First-principles data

Crystal  Symmetry  Case  Functional  Result
tetragonal NbRh2Ir  P4/mmm  193Ir Mössbauer spectroscopy  r2SCAN  quadrupole splitting (QS) at the Ir site -0.96 mm/s; Vzz at the Ir nucleus -6.25 ×10²¹ V/m²; Ir quadrupolar asymmetry parameter ηQ 0.00
RhIr2Ga8  C2/m  193Ir Mössbauer spectrum  r2SCAN  quadrupole splitting (QS) at the Ir site 2.59 mm/s; Vzz at the Ir nucleus 16.1 ×10²¹ V/m²; Ir quadrupolar asymmetry parameter ηQ 0.53
pyrochlore iridate Lu2Ir2O7  -  193Ir Mössbauer spectroscopy  r2SCAN  quadrupole splitting (QS) at the Ir site -1.46 mm/s; Vzz at the Ir nucleus -9.46 ×10²¹ V/m²; Ir quadrupolar asymmetry parameter ηQ 0.00
rhombohedral Sc4RhAu2Zn  R-3m  197Au Mössbauer spectroscopy  r2SCAN  quadrupole splitting (QS) at the Au site 0.28 mm/s; Vzz at the Au nucleus 2.60 ×10²¹ V/m²; Au quadrupolar asymmetry parameter ηQ 0.00